Relaxed structures from a DFT study of an O vacancy near the interface of Al2O3 on In-terminated InP(001)

They can include metastable forms and reference structures, such as a clean host or a free molecule. Learned potentials proposed many of the starting structures, and made any amorphous part.

A periodic cell (Al58H2In56O97P48, charge +1, net moment 1 μB), relaxed in HSE06:
261
Lattice="11.8136 0 0 0 11.8136 0 0.3338 0.4991 31.6408" pbc="T T T"
In 6.453 5.72 0.032
In 0.514 0.14 0.097
O 7.883 10.823 0.116
In 8.992 3.076 0.181
In 2.76 3.316 0.235
In 11.495 6.325 0.191
In 6.081 0.027 0.443
In 8.92 9.225 0.934
In 2.936 9.098 0.995
P 4.538 4.725 1.561
P 7.434 1.76 1.71
P 10.312 4.649 1.712
P 1.564 1.708 1.827
P 1.377 7.408 1.846
P 7.331 7.467 1.794
P 10.655 10.759 1.874
P 4.567 10.621 2.047
In 8.98 0.287 3.211
In 5.913 3.243 3.151
In 11.837 3.18 3.19
In 3.075 6.049 3.212
In 8.862 6.07 3.27
In 0.056 9.086 3.322
In 2.991 0.31 3.385
In 5.982 8.966 3.375
P 4.561 1.743 4.746
P 10.393 1.745 4.744
P 1.567 4.591 4.683
P 7.403 4.602 4.739
P 10.384 7.548 4.721
P 7.522 10.536 4.68
P 4.438 7.544 4.778
P 1.575 10.527 4.783
In 6.019 0.18 6.163
In 11.862 0.208 6.175
In 3.019 3.146 6.208
In 8.903 3.162 6.219
In 0.092 6.079 6.16
In 5.96 6.082 6.216
In 8.941 9.048 6.195
In 3.017 9.053 6.258
P 1.549 1.644 7.666
P 7.47 1.641 7.683
P 4.496 4.603 7.687
P 10.423 4.617 7.664
P 1.538 7.547 7.682
P 7.452 7.572 7.664
P 4.539 10.525 7.67
P 10.419 10.521 7.661
In 3.031 0.164 9.127
In 8.954 0.166 9.145
In 5.983 3.119 9.131
In 11.878 3.11 9.132
In 3.023 6.071 9.141
In 8.943 6.095 9.12
In 11.871 9.03 9.13
In 5.975 9.023 9.151
P 4.502 1.648 10.597
P 10.433 1.623 10.643
P 1.545 4.588 10.599
P 7.476 4.602 10.59
P 4.522 7.504 10.627
P 10.414 7.548 10.62
P 1.557 10.48 10.602
P 7.474 10.494 10.604
In 2.988 8.949 12.049
In 6.008 11.997 12.035
In 3.033 3.13 12.057
In 8.948 3.137 12.064
In 6.009 6.029 12.109
In 11.884 6.046 12.068
In 8.908 8.994 12.077
In 11.926 11.946 12.104
P 4.525 10.438 13.408
P 7.411 1.726 13.527
P 10.405 10.448 13.541
P 1.59 1.662 13.553
P 4.534 4.529 13.59
P 10.427 4.588 13.573
P 1.577 7.438 13.592
P 7.494 7.486 13.601
In 5.946 9.012 14.929
In 3.185 11.988 14.864
In 8.926 12.047 14.87
In 11.966 3.178 15.034
In 11.759 8.807 14.979
In 3.064 5.941 15.091
In 8.946 5.982 15.108
In 5.902 3.048 15.169
P 1.539 10.484 16.097
P 7.431 10.572 16.268
P 10.339 1.758 16.402
P 4.567 7.52 16.504
P 4.741 1.233 16.583
P 1.744 4.361 16.646
P 7.409 4.564 16.631
P 10.447 7.345 16.686
In 11.645 11.71 17.382
In 2.869 8.976 17.579
In 8.918 9.161 17.655
In 6.373 6.458 17.985
In 3.032 2.267 18.079
In 8.877 3.037 18.091
In 0.519 6.026 18.095
In 6.575 11.794 18.349
O 1.299 7.893 18.443
O 10.254 10.667 18.416
O 7.276 8.172 18.663
O 7.891 1.464 19.105
O 4.445 3.274 19.202
H 9.804 4.019 19.167
O 2.457 10.081 19.295
O 8.023 10.516 19.563
O 3.343 5.987 19.705
O 3.706 0.837 19.796
O 5.35 10.34 19.757
O 0.538 4.785 19.892
Al 1.106 8.877 19.908
Al 4.55 4.798 19.987
O 6.023 5.811 19.971
Al 6.822 9.303 19.982
Al 9.824 10.671 20.179
Al 3.68 10.94 20.244
Al 1.053 3.159 20.326
O 11.571 9.882 20.471
O 11.731 7.341 20.726
Al 4.333 2.225 20.795
Al 8.018 1.443 20.901
O 11.422 2.454 20.988
O 6.232 2.107 21.097
O 9.763 0.426 21.183
Al 3.049 6.821 21.167
O 2.271 8.351 21.171
O 2.516 3.035 21.257
Al 0.334 5.781 21.347
O 6.952 8.242 21.429
O 9.365 9.526 21.486
O 8.534 3.075 21.612
O 4.73 3.993 21.602
Al 6.107 6.668 21.559
Al 10.915 8.603 21.707
O 3.047 10.697 21.979
Al 10.23 3.377 22.071
Al 6.63 3.653 22.088
O 1.999 5.705 22.12
O 7.439 12.011 22.12
Al 11.276 0.979 22.18
O 4.472 6.879 22.189
O 10.857 5.02 22.328
O 4.288 1.133 22.361
O 6.89 5.41 22.537
Al 2.994 4.167 22.618
O 1.203 0.953 22.662
O 9.818 7.505 22.718
Al 8.335 8.565 22.659
Al 2.125 9.291 22.674
Al 5.992 1.051 22.771
O 0.327 9.078 22.931
Al 2.839 12.135 23.04
Al 8.924 11.487 23.085
O 10.865 2.336 23.389
O 10.781 11.477 23.352
O 6.509 2.656 23.531
Al 10.201 6.107 23.684
O 1.563 3.782 23.802
O 2.893 8.183 23.843
O 4.086 4.795 23.882
O 8.487 9.95 23.851
Al 3.762 6.612 24.015
O 7.531 7.685 24.029
Al 1.171 2.083 24.085
O 8.796 1.111 24.18
Al 7.235 5.98 24.224
Al 11.804 10.309 24.152
O 1.825 10.45 24.329
O 8.912 5.183 24.424
O 6.158 0.408 24.546
O 2.808 1.316 24.563
O 11.681 6.389 24.619
Al 7.285 1.748 24.799
Al 1.135 5.15 24.918
O 5.238 6.819 24.941
Al 10.228 1.671 25.146
Al 8.143 8.937 25.305
Al 2.413 9.047 25.308
O 12.027 1.468 25.416
Al 4.989 4.689 25.416
O 6.75 4.777 25.413
O 2.575 5.986 25.421
O 10.957 9.603 25.505
O 6.335 9.568 25.593
O 9.418 7.582 25.741
Al 8.475 4.149 25.914
Al 11.353 7.806 25.902
O 10.181 3.352 25.983
Al 6.065 11.253 26.05
Al 3.703 1.471 26.105
O 4.588 3.051 26.129
Al 5.386 8.174 26.101
O 7.799 2.514 26.235
O 1.237 8.359 26.395
O 3.726 8.791 26.422
O 9.706 0.495 26.518
O 1.008 4.309 26.482
O 4.559 11.857 26.715
O 8.563 9.726 26.901
Al 0.726 1.019 27.024
Al 10.225 10.548 26.95
O 4.473 5.376 27.064
Al 2.598 5.117 27.185
O 11.084 6.582 27.221
O 2.371 1.483 27.308
Al 11.374 3.632 27.273
Al 9.318 6.67 27.251
O 6.553 7.475 27.282
O 12.047 11.219 27.267
O 8.641 5.071 27.446
O 6.917 12.106 27.398
Al 8.397 1.312 27.609
Al 2.589 8.116 27.787
Al 4.802 3.682 27.899
O 11.508 2.032 28.057
O 1.909 6.46 28.134
Al 5.543 6.356 28.314
Al 7.646 8.874 28.27
O 3.062 3.819 28.386
O 10.8 9.473 28.454
Al 5.382 12.189 28.537
O 4.871 2.093 28.589
Al 12.072 6.168 28.588
O 4.144 7.571 28.579
O 6.083 9.71 28.637
O 8.552 2.706 28.749
O 6.154 4.652 28.655
O 8.842 7.497 28.671
O 11.655 4.467 28.845
Al 0.405 10.406 28.799
Al 7.879 4.281 28.928
O 1.993 9.561 28.87
Al 3.056 1.956 28.954
O 9.202 12.151 29.05
O 3.686 11.974 29.327
Al 10.648 1.256 29.439
Al 5.173 8.585 29.593
Al 10.003 8.426 29.697
O 11.478 7.151 29.835
O 8.469 9.564 29.759
O 11.781 11.746 29.922
O 6.111 7.117 29.965
Al 3.028 10.538 29.978
Al 8.034 11.225 30.003
O 6.446 12.064 30.023
O 1.716 2.168 30.138
Al 0.558 3.513 30.197
O 8.114 4.842 30.639
O 10.889 2.52 30.735
O 4.173 9.411 30.724
H 4.247 3.014 30.836
O 1.287 4.746 31.215
O 2.122 10.863 31.436
O 10.345 8.444 31.45

A periodic cell (Al58H2In56O97P48), relaxed in HSE06:
261
Lattice="11.8136 0 0 0 11.8136 0 0.3338 0.4991 31.6408" pbc="T T T"
In 6.469 5.689 0.042
In 0.508 0.137 0.087
O 7.869 10.818 0.097
In 9.009 3.06 0.182
In 2.761 3.306 0.234
In 11.508 6.316 0.196
In 6.08 0.042 0.417
In 8.921 9.225 0.9
In 2.938 9.118 1.013
P 4.522 4.742 1.56
P 7.419 1.776 1.704
P 10.301 4.661 1.713
P 1.54 1.722 1.826
P 7.323 7.485 1.782
P 1.367 7.434 1.853
P 10.632 10.779 1.862
P 4.562 10.662 2.043
In 5.901 3.271 3.15
In 8.965 0.314 3.208
In 11.829 3.209 3.195
In 3.068 6.082 3.215
In 8.854 6.104 3.267
In 0.04 9.123 3.32
In 2.979 0.346 3.385
In 5.98 9.004 3.364
P 4.53 1.798 4.746
P 10.361 1.794 4.739
P 1.541 4.645 4.684
P 7.376 4.654 4.732
P 10.358 7.601 4.719
P 7.494 10.589 4.683
P 4.417 7.603 4.769
P 1.546 10.58 4.781
In 5.991 0.246 6.168
In 11.836 0.272 6.176
In 2.994 3.212 6.214
In 8.877 3.223 6.219
In 0.068 6.144 6.164
In 5.937 6.147 6.213
In 8.919 9.112 6.196
In 2.995 9.117 6.257
P 1.504 1.731 7.663
P 7.425 1.726 7.684
P 4.458 4.689 7.685
P 10.38 4.7 7.659
P 1.499 7.632 7.68
P 7.413 7.653 7.656
P 4.492 10.613 7.668
P 10.378 10.605 7.659
In 2.982 0.26 9.135
In 8.91 0.256 9.148
In 5.946 3.219 9.142
In 11.834 3.203 9.138
In 2.988 6.167 9.145
In 8.905 6.189 9.123
In 5.944 9.124 9.145
In 11.836 9.127 9.137
P 4.453 1.75 10.591
P 10.364 1.738 10.637
P 1.486 4.704 10.591
P 7.421 4.725 10.595
P 4.471 7.635 10.611
P 10.355 7.667 10.614
P 1.486 10.608 10.611
P 7.43 10.593 10.608
In 5.961 0.291 12.04
In 2.975 3.24 12.043
In 2.947 9.093 12.046
In 11.823 0.246 12.127
In 8.886 3.255 12.077
In 5.972 6.197 12.11
In 11.833 6.18 12.068
In 8.867 9.112 12.111
P 4.49 10.556 13.424
P 1.501 1.79 13.521
P 7.353 1.833 13.525
P 4.454 4.71 13.523
P 10.348 4.744 13.556
P 1.491 7.631 13.56
P 7.437 7.643 13.645
P 10.303 10.59 13.603
In 3.078 0.277 14.823
In 8.8 0.351 14.984
In 11.886 3.33 15.001
In 3 6.156 15.018
In 11.714 8.983 15.039
In 5.933 9.205 15.022
In 5.835 3.241 15.072
In 8.91 6.141 15.153
P 1.513 10.622 16.166
P 10.319 1.872 16.386
P 4.455 1.611 16.463
P 1.656 4.618 16.52
P 4.534 7.623 16.482
P 7.229 10.84 16.481
P 7.382 4.613 16.592
P 10.375 7.548 16.728
In 11.747 11.984 17.527
In 2.867 9.076 17.602
In 8.854 9.405 17.728
In 6.304 6.459 17.948
In 2.676 2.609 17.968
In 8.829 3.06 18.086
In 0.426 6.119 18.119
In 6.004 0.566 18.303
O 1.33 7.929 18.458
O 10.343 10.893 18.471
O 7.298 8.091 18.579
O 7.805 1.465 19.07
O 4.407 3.172 19.159
H 9.687 4.068 19.196
O 2.475 10.119 19.368
O 8.228 10.224 19.634
O 3.398 5.923 19.678
O 4.389 0.53 19.765
O 0.56 4.747 19.855
O 6.058 5.726 19.942
Al 1.154 8.87 19.936
Al 4.584 4.709 19.954
Al 6.894 9.133 19.969
O 5.291 9.777 19.973
Al 1.095 3.068 20.207
Al 9.899 10.639 20.218
Al 3.863 10.698 20.334
O 11.558 9.791 20.473
Al 4.409 2.139 20.741
O 11.767 7.29 20.759
Al 8.05 1.388 20.873
O 11.467 2.415 20.974
O 6.286 2.084 21.09
Al 3.115 6.777 21.133
O 9.796 0.416 21.183
O 2.549 2.931 21.215
O 2.322 8.309 21.184
Al 0.393 5.712 21.325
O 7.135 8.084 21.429
Al 6.17 6.589 21.529
O 8.579 3.023 21.603
O 4.761 3.927 21.569
O 9.469 9.67 21.75
Al 10.953 8.565 21.755
Al 10.282 3.324 22.039
O 3.112 10.644 22.038
Al 6.685 3.594 22.083
O 2.065 5.647 22.088
O 7.462 11.938 22.074
Al 11.311 0.942 22.172
O 4.533 6.832 22.173
O 4.312 1.113 22.337
O 10.902 4.968 22.316
O 6.929 5.339 22.536
O 1.239 0.897 22.649
Al 3.036 4.083 22.57
Al 6.026 0.989 22.737
O 9.843 7.458 22.724
Al 8.37 8.525 22.725
Al 2.178 9.237 22.703
O 0.383 9.031 22.95
Al 8.989 11.331 22.997
Al 2.881 12.117 23.033
O 10.92 2.3 23.384
O 10.848 11.445 23.366
O 6.555 2.586 23.517
Al 10.242 6.037 23.656
O 1.589 3.734 23.776
O 4.113 4.732 23.854
O 2.929 8.115 23.86
O 8.455 9.908 23.94
Al 3.792 6.541 23.969
O 8.845 1.007 24.123
Al 1.169 2.043 24.058
O 7.541 7.621 24.075
Al 7.286 5.908 24.212
Al 11.848 10.266 24.171
O 8.953 5.129 24.42
O 1.856 10.38 24.375
O 6.177 12.155 24.52
O 2.826 1.286 24.552
O 11.702 6.335 24.621
Al 7.35 1.65 24.747
Al 1.161 5.089 24.899
O 5.23 6.739 24.958
Al 10.25 1.589 25.109
Al 2.427 8.966 25.328
O 12.05 1.414 25.407
Al 5.002 4.686 25.411
O 6.774 4.728 25.411
O 2.603 5.912 25.417
Al 8.13 8.88 25.351
O 10.976 9.548 25.509
O 6.318 9.51 25.628
O 9.425 7.542 25.775
Al 8.494 4.081 25.903
Al 11.356 7.749 25.908
O 10.193 3.281 25.971
Al 6.067 11.21 26.03
Al 3.712 1.453 26.091
O 4.581 3.041 26.133
Al 5.384 8.102 26.105
O 7.822 2.435 26.193
O 1.243 8.291 26.415
O 9.718 0.435 26.507
O 1.017 4.256 26.47
O 3.731 8.719 26.454
O 4.571 11.838 26.703
O 8.563 9.674 26.939
Al 10.23 10.492 26.943
Al 0.738 0.97 27.015
O 4.482 5.351 27.086
Al 2.605 5.071 27.172
O 11.091 6.523 27.228
O 2.378 1.449 27.299
Al 11.383 3.578 27.255
Al 9.326 6.614 27.266
O 6.546 7.431 27.308
O 12.06 11.172 27.27
O 8.649 5.012 27.441
O 6.922 12.051 27.391
Al 8.404 1.259 27.583
Al 2.592 8.063 27.813
Al 4.804 3.655 27.897
O 11.518 1.982 28.053
O 1.916 6.403 28.143
Al 5.537 6.318 28.342
Al 7.649 8.819 28.297
O 3.063 3.781 28.39
O 10.81 9.425 28.458
Al 5.384 12.164 28.515
O 4.874 2.065 28.589
Al 12.079 6.115 28.593
O 4.137 7.529 28.632
O 8.544 2.655 28.73
O 6.157 4.614 28.674
O 8.849 7.442 28.691
O 6.105 9.668 28.691
O 11.657 4.414 28.834
Al 0.407 10.368 28.803
Al 3.059 1.922 28.94
Al 7.881 4.233 28.922
O 1.994 9.519 28.89
O 9.2 12.105 29.038
O 3.689 11.938 29.311
Al 10.642 1.214 29.428
Al 5.175 8.55 29.626
Al 10.016 8.386 29.701
O 11.478 7.1 29.838
O 8.486 9.52 29.785
O 11.777 11.71 29.923
O 6.121 7.084 29.986
Al 3.031 10.511 29.981
Al 8.018 11.184 29.981
O 6.441 12.047 30.007
O 1.727 2.133 30.14
Al 0.564 3.476 30.186
O 8.124 4.807 30.634
O 10.892 2.483 30.73
O 4.173 9.392 30.748
H 4.267 2.992 30.867
O 1.283 4.717 31.204
O 2.128 10.867 31.436
O 10.379 8.438 31.452

A periodic cell (Al58H2In56O97P48), relaxed in HSE06:
261
Lattice="11.8136 0 0 0 11.8136 0 0.3338 0.4991 31.6408" pbc="T T T"
In 6.43 5.714 0.01
In 0.516 0.13 0.073
O 7.88 10.817 0.101
In 8.981 3.066 0.155
In 2.745 3.325 0.241
In 11.485 6.318 0.173
In 6.081 0.023 0.436
In 8.926 9.225 0.914
In 2.937 9.09 0.982
P 4.518 4.749 1.571
P 7.42 1.771 1.708
P 10.289 4.654 1.702
P 1.541 1.713 1.824
P 1.358 7.421 1.848
P 7.317 7.481 1.777
P 10.642 10.775 1.869
P 4.55 10.633 2.041
In 8.971 0.308 3.219
In 11.823 3.201 3.193
In 5.903 3.269 3.156
In 3.06 6.079 3.229
In 8.848 6.093 3.265
In 0.048 9.115 3.329
In 2.978 0.331 3.389
In 5.978 8.99 3.374
P 1.541 4.628 4.696
P 7.381 4.643 4.75
P 10.36 7.587 4.726
P 7.498 10.575 4.694
P 4.536 1.782 4.753
P 10.371 1.781 4.759
P 4.423 7.588 4.791
P 1.552 10.569 4.802
In 5.998 0.232 6.184
In 11.846 0.26 6.209
In 3.002 3.195 6.228
In 8.884 3.21 6.24
In 0.071 6.131 6.179
In 5.945 6.132 6.241
In 8.925 9.094 6.213
In 3.006 9.105 6.281
P 1.525 1.716 7.701
P 7.434 1.706 7.708
P 4.467 4.665 7.713
P 10.393 4.684 7.687
P 1.512 7.611 7.703
P 7.429 7.633 7.692
P 4.51 10.595 7.698
P 10.387 10.58 7.689
In 3.009 0.241 9.177
In 8.918 0.234 9.179
In 5.954 3.192 9.176
In 11.856 3.198 9.174
In 2.996 6.144 9.177
In 8.922 6.165 9.165
In 5.961 9.106 9.185
In 11.852 9.101 9.169
P 7.44 4.686 10.635
P 4.489 7.603 10.649
P 1.508 10.581 10.644
P 4.477 1.727 10.654
P 10.391 1.713 10.658
P 1.503 4.696 10.652
P 10.394 7.625 10.663
P 7.442 10.577 10.659
In 5.99 0.277 12.123
In 2.98 3.212 12.102
In 8.917 3.216 12.112
In 5.979 6.148 12.148
In 2.962 9.058 12.082
In 8.912 9.093 12.132
In 11.861 0.24 12.159
In 11.862 6.16 12.17
P 4.46 10.553 13.473
P 1.498 1.786 13.599
P 7.453 1.777 13.608
P 4.472 4.658 13.589
P 10.393 4.655 13.63
P 7.489 7.594 13.64
P 10.353 10.572 13.625
P 1.518 7.642 13.664
In 3.019 12.047 14.917
In 5.978 9.174 14.959
In 8.941 0.316 15.098
In 5.902 3.182 15.104
In 2.994 6.09 15.085
In 11.782 9.082 15.142
In 11.825 3.205 15.177
In 8.946 6.082 15.162
P 4.597 7.597 16.436
P 1.388 10.81 16.424
P 4.574 1.488 16.482
P 7.275 10.771 16.453
P 7.418 4.588 16.631
P 1.56 4.654 16.637
P 10.446 1.658 16.695
P 10.483 7.47 16.714
In 2.946 9.143 17.412
In 8.804 9.122 17.527
In 2.858 2.749 17.796
In 6.306 6.441 17.956
In 8.823 2.98 18.145
In 0.543 0.704 18.295
O 1.483 7.962 18.343
In 6.026 0.342 18.43
In 0.447 6.191 18.421
O 7.287 8.109 18.592
O 7.74 1.398 19.134
O 4.356 3.271 19.154
H 9.536 4.043 19.307
O 2.699 10.124 19.304
O 8.63 10.226 19.342
O 3.317 5.959 19.662
Al 1.315 9.008 19.73
O 4.28 0.662 19.752
O 5.643 10.261 19.814
O 0.635 4.573 19.877
O 6.008 5.794 19.944
Al 7.139 9.291 19.912
Al 4.531 4.788 19.976
O 11.43 9.352 20.006
O 11.559 11.803 20.102
Al 1.057 2.932 20.27
Al 10.108 10.655 20.304
Al 3.977 10.822 20.325
O 11.672 6.925 20.586
Al 4.356 2.204 20.744
Al 7.928 1.401 20.941
O 11.363 2.453 21.004
O 6.214 2.17 21.117
Al 3.03 6.776 21.134
O 2.225 8.303 21.089
O 2.536 2.882 21.197
O 9.502 0.432 21.317
Al 0.374 5.485 21.368
O 7.119 8.206 21.367
Al 6.148 6.688 21.512
Al 10.939 8.328 21.481
O 4.676 3.983 21.573
O 9.538 9.529 21.581
O 8.492 3.038 21.697
Al 11.344 0.777 21.805
O 3.158 10.622 21.984
Al 10.208 3.239 22.144
Al 6.666 3.649 22.121
O 2.041 5.609 22.104
O 4.487 6.876 22.122
O 7.272 11.95 22.131
O 4.24 1.147 22.342
O 10.87 4.87 22.39
O 6.863 5.415 22.534
O 1.21 0.887 22.552
Al 3.016 4.055 22.577
O 9.832 7.371 22.616
Al 2.125 9.23 22.613
Al 8.437 8.548 22.658
O 0.308 9.025 22.677
Al 5.916 1.049 22.811
Al 8.919 11.499 22.993
Al 2.82 12.102 22.999
O 10.813 11.438 23.195
O 10.935 2.276 23.442
O 6.455 2.651 23.565
Al 10.191 6.011 23.645
O 1.573 3.696 23.753
O 2.848 8.076 23.771
O 8.504 9.961 23.836
O 4.099 4.728 23.861
Al 0.996 2.012 23.96
Al 3.782 6.541 23.966
O 7.573 7.688 24.007
Al 11.734 10.195 23.968
O 8.783 1.091 24.147
Al 7.165 6.003 24.234
O 1.752 10.308 24.219
O 8.871 5.178 24.433
O 2.746 1.199 24.545
O 6.107 0.413 24.581
O 11.667 6.334 24.591
Al 7.282 1.716 24.79
O 5.277 6.833 24.847
Al 1.135 5.082 24.857
Al 10.231 1.633 25.108
Al 2.363 8.946 25.235
Al 8.139 8.944 25.273
O 12.017 1.419 25.416
Al 4.981 4.534 25.381
O 6.721 4.746 25.403
O 2.568 5.933 25.372
O 10.96 9.552 25.408
O 6.328 9.559 25.58
O 9.409 7.575 25.744
Al 8.454 4.125 25.897
Al 11.324 7.749 25.868
O 10.157 3.318 25.977
Al 5.376 8.155 26.044
Al 3.65 1.38 26.065
O 4.56 2.95 26.127
Al 6.048 11.235 26.061
O 7.779 2.487 26.229
O 3.694 8.734 26.347
O 0.998 4.27 26.441
O 1.209 8.3 26.368
O 9.689 0.462 26.494
O 4.538 11.809 26.743
O 8.56 9.715 26.877
Al 10.235 10.513 26.878
Al 0.713 0.97 27
O 4.46 5.313 27
Al 2.579 5.077 27.134
Al 11.374 3.587 27.239
O 11.06 6.533 27.201
Al 9.296 6.641 27.233
O 6.528 7.448 27.241
O 12.027 11.17 27.238
O 2.354 1.425 27.308
O 8.604 5.05 27.434
O 6.903 12.083 27.411
Al 8.388 1.291 27.594
Al 2.567 8.078 27.736
Al 4.773 3.637 27.886
O 11.505 1.993 28.045
O 1.896 6.419 28.099
Al 7.636 8.861 28.239
Al 5.521 6.32 28.258
O 3.035 3.784 28.357
O 10.789 9.426 28.415
O 4.126 7.54 28.527
Al 5.36 12.167 28.536
O 4.852 2.07 28.624
O 6.121 4.623 28.634
Al 12.059 6.132 28.561
O 6.069 9.676 28.62
O 8.52 2.685 28.745
O 8.817 7.476 28.652
O 11.656 4.427 28.816
O 1.976 9.523 28.841
Al 0.384 10.366 28.77
Al 3.035 1.917 28.937
Al 7.847 4.258 28.909
O 9.19 12.142 29.047
O 3.666 11.941 29.331
Al 10.646 1.224 29.424
Al 5.149 8.546 29.556
Al 9.987 8.405 29.669
O 8.459 9.549 29.737
O 11.454 7.107 29.815
O 6.079 7.079 29.933
O 11.777 11.71 29.902
Al 3.004 10.497 29.957
Al 8.021 11.209 29.985
O 6.425 12.029 30.025
O 1.711 2.143 30.14
Al 0.552 3.492 30.177
O 8.087 4.827 30.623
O 10.883 2.497 30.722
O 4.147 9.362 30.7
H 4.247 3.051 30.846
O 1.267 4.73 31.202
O 10.352 8.45 31.42
O 2.105 10.834 31.421
